Task: estimate the binary-encounter-Bethe (BEB) theory on G0W0 levels//ωB97X-D3(BJ) result for gaseous TaCl5(AsH3) (name: (arsine)pentachlorotantalum) (remark: not checked against measurements).
Answer: Maxwell-averaged electron ionisation rate coefficient ⟨σv⟩ at T$_e$ = 2 eV 5.7e-16 m³/s, Maxwell-averaged electron ionisation rate coefficient ⟨σv⟩ at T$_e$ = 3 eV 5.4e-15 m³/s, Maxwell-averaged electron ionisation rate coefficient ⟨σv⟩ at T$_e$ = 5 eV 3.8e-14 m³/s and Maxwell-averaged electron ionisation rate coefficient ⟨σv⟩ at T$_e$ = 10 eV 2e-13 m³/s

Q: What does binary-encounter-Bethe (BEB) theory on G0W0 levels//ωB97X-D3(BJ) give for gaseous GeMe(NH2)2 (name: diamido(methyl)germanium) (remark: not checked against measurements)?
A: The Maxwell-averaged electron ionisation rate coefficient ⟨σv⟩ at T$_e$ = 2 eV is 6.8e-16 m³/s, the Maxwell-averaged electron ionisation rate coefficient ⟨σv⟩ at T$_e$ = 3 eV is 4.1e-15 m³/s, the Maxwell-averaged electron ionisation rate coefficient ⟨σv⟩ at T$_e$ = 5 eV is 2.2e-14 m³/s and the Maxwell-averaged electron ionisation rate coefficient ⟨σv⟩ at T$_e$ = 10 eV is 9.9e-14 m³/s.

Task: estimate the binary-encounter-Bethe (BEB) theory on G0W0 levels//ωB97X-D3(BJ) result for gaseous FeCpMe(CO)2 (name: dicarbonyl(cyclopentadienyl)(methyl)iron) (remark: not checked against measurements).
Answer: Maxwell-averaged electron ionisation rate coefficient ⟨σv⟩ at T$_e$ = 2 eV 7.9e-16 m³/s, Maxwell-averaged electron ionisation rate coefficient ⟨σv⟩ at T$_e$ = 3 eV 5.3e-15 m³/s, Maxwell-averaged electron ionisation rate coefficient ⟨σv⟩ at T$_e$ = 5 eV 3.1e-14 m³/s and Maxwell-averaged electron ionisation rate coefficient ⟨σv⟩ at T$_e$ = 10 eV 1.6e-13 m³/s

Q: What does binary-encounter-Bethe (BEB) theory on G0W0 levels//ωB97X-D3(BJ) give for gaseous WO2Me (name: methyldioxotungsten) (remark: not checked against measurements)?
A: The Maxwell-averaged electron ionisation rate coefficient ⟨σv⟩ at T$_e$ = 2 eV is 2.3e-16 m³/s, the Maxwell-averaged electron ionisation rate coefficient ⟨σv⟩ at T$_e$ = 3 eV is 2e-15 m³/s, the Maxwell-averaged electron ionisation rate coefficient ⟨σv⟩ at T$_e$ = 5 eV is 1.4e-14 m³/s and the Maxwell-averaged electron ionisation rate coefficient ⟨σv⟩ at T$_e$ = 10 eV is 7.3e-14 m³/s.

Task: estimate the binary-encounter-Bethe (BEB) theory on G0W0 levels//ωB97X-D3(BJ) result for gaseous Ir(C5Me5)(cod) (name: (1,5-cyclooctadiene)(pentamethylcyclopentadienyl)iridium) (remark: not checked against measurements).
Answer: Maxwell-averaged electron ionisation rate coefficient ⟨σv⟩ at T$_e$ = 2 eV 3.5e-15 m³/s, Maxwell-averaged electron ionisation rate coefficient ⟨σv⟩ at T$_e$ = 3 eV 2e-14 m³/s, Maxwell-averaged electron ionisation rate coefficient ⟨σv⟩ at T$_e$ = 5 eV 1e-13 m³/s and Maxwell-averaged electron ionisation rate coefficient ⟨σv⟩ at T$_e$ = 10 eV 4.6e-13 m³/s

Q: What does binary-encounter-Bethe (BEB) theory on G0W0 levels//ωB97X-D3(BJ) give for gaseous Mo(cod)(CO)3 (name: tricarbonyl(1,5-cyclooctadiene)molybdenum) (remark: not checked against measurements)?
A: The Maxwell-averaged electron ionisation rate coefficient ⟨σv⟩ at T$_e$ = 2 eV is 2.1e-15 m³/s, the Maxwell-averaged electron ionisation rate coefficient ⟨σv⟩ at T$_e$ = 3 eV is 1.2e-14 m³/s, the Maxwell-averaged electron ionisation rate coefficient ⟨σv⟩ at T$_e$ = 5 eV is 6e-14 m³/s and the Maxwell-averaged electron ionisation rate coefficient ⟨σv⟩ at T$_e$ = 10 eV is 2.7e-13 m³/s.

Task: estimate the binary-encounter-Bethe (BEB) theory on G0W0 levels//ωB97X-D3(BJ) result for gaseous SeH(NiPr2) (name: (diisopropylamido)hydridoselenium) (remark: not checked against measurements).
Answer: Maxwell-averaged electron ionisation rate coefficient ⟨σv⟩ at T$_e$ = 2 eV 8.4e-16 m³/s, Maxwell-averaged electron ionisation rate coefficient ⟨σv⟩ at T$_e$ = 3 eV 6e-15 m³/s, Maxwell-averaged electron ionisation rate coefficient ⟨σv⟩ at T$_e$ = 5 eV 3.6e-14 m³/s and Maxwell-averaged electron ionisation rate coefficient ⟨σv⟩ at T$_e$ = 10 eV 1.8e-13 m³/s

Task: estimate the binary-encounter-Bethe (BEB) theory on G0W0 levels//ωB97X-D3(BJ) result for gaseous InHF (name: fluorohydridoindium) (remark: not checked against measurements).
Answer: Maxwell-averaged electron ionisation rate coefficient ⟨σv⟩ at T$_e$ = 2 eV 1.9e-16 m³/s, Maxwell-averaged electron ionisation rate coefficient ⟨σv⟩ at T$_e$ = 3 eV 1.3e-15 m³/s, Maxwell-averaged electron ionisation rate coefficient ⟨σv⟩ at T$_e$ = 5 eV 7.8e-15 m³/s and Maxwell-averaged electron ionisation rate coefficient ⟨σv⟩ at T$_e$ = 10 eV 3.9e-14 m³/s

Q: What does binary-encounter-Bethe (BEB) theory on G0W0 levels//ωB97X-D3(BJ) give for gaseous BCl2(hmds) (name: (bis(trimethylsilyl)amino)dichloroborane) (remark: not checked against measurements)?
A: The Maxwell-averaged electron ionisation rate coefficient ⟨σv⟩ at T$_e$ = 2 eV is 6.7e-16 m³/s, the Maxwell-averaged electron ionisation rate coefficient ⟨σv⟩ at T$_e$ = 3 eV is 6.4e-15 m³/s, the Maxwell-averaged electron ionisation rate coefficient ⟨σv⟩ at T$_e$ = 5 eV is 4.6e-14 m³/s and the Maxwell-averaged electron ionisation rate coefficient ⟨σv⟩ at T$_e$ = 10 eV is 2.5e-13 m³/s.

Task: estimate the binary-encounter-Bethe (BEB) theory on G0W0 levels//ωB97X-D3(BJ) result for gaseous ICl (name: iodine monochloride) (remark: not checked against measurements).
Answer: Maxwell-averaged electron ionisation rate coefficient ⟨σv⟩ at T$_e$ = 2 eV 3.1e-16 m³/s, Maxwell-averaged electron ionisation rate coefficient ⟨σv⟩ at T$_e$ = 3 eV 2.5e-15 m³/s, Maxwell-averaged electron ionisation rate coefficient ⟨σv⟩ at T$_e$ = 5 eV 1.5e-14 m³/s and Maxwell-averaged electron ionisation rate coefficient ⟨σv⟩ at T$_e$ = 10 eV 7.1e-14 m³/s

Q: What does binary-encounter-Bethe (BEB) theory on G0W0 levels//ωB97X-D3(BJ) give for gaseous ScCl2(NHtBu) (name: (tert-butylamido)dichloroscandium) (remark: not checked against measurements)?
A: The Maxwell-averaged electron ionisation rate coefficient ⟨σv⟩ at T$_e$ = 2 eV is 5.1e-16 m³/s, the Maxwell-averaged electron ionisation rate coefficient ⟨σv⟩ at T$_e$ = 3 eV is 4.7e-15 m³/s, the Maxwell-averaged electron ionisation rate coefficient ⟨σv⟩ at T$_e$ = 5 eV is 3.2e-14 m³/s and the Maxwell-averaged electron ionisation rate coefficient ⟨σv⟩ at T$_e$ = 10 eV is 1.7e-13 m³/s.